a-SiO$_{2}$ (4.1 OH/nm²), band of the Si-O stretch of OH bonded to Si (the lower in wavenumber of 2 such; one mode per cell) at the reacting site before the step O-H* + O-SiCl3* → (O)2SiCl2* + HCl (earlier: SiCl4 binds at O-H and loses Cl as HCl), in-plane cell area of 1.5 nm² | r²SCAN+rVV10 (remark: not checked against measurements; one small patch, and a learned potential made the glass) | IR band intensity per simulation cell (electric field along the surface normal) 5.4 km/mol
β-Si$_{3}$N$_{4}$(0001) with 6.0 NH$_{2}$/nm² and 6.0 NH/nm², band of the skeletal bend at CH bonded to two C and Hf (mixed with the skeletal bend at Hf bonded to five C and three N; bend of CH bonded to two C and Hf; the higher in wavenumber of 2 such; 2 modes per cell) at the reacting site after the step N-H* + HfCp(NMe2)3 → N-Hf(C5H5)(NMe2)2* + HNMe2, in-plane cell area of 1.5 nm² | r²SCAN+rVV10 (remark: not checked against measurements; the product may have lower forms) | IR band intensity per simulation cell (electric field along the surface normal) 0.0 km/mol
Si(100)-(2×1), with one H on each dimer atom, band of the antisymmetric N-C stretch of CH3 bonded to N (mixed with the rock of CH3 bonded to N; one mode per cell) at the reacting site after the step Si-H* + Mo(NtBu)2(NMe2)2 → Si-Mo(NtBu)2(NMe2)* + HNMe2, 1.2 nm² cell | rev-vdW-DF2 (remark: not checked against measurements; the product may have lower forms) | IR band intensity per simulation cell (electric field along the surface normal) 0.0 km/mol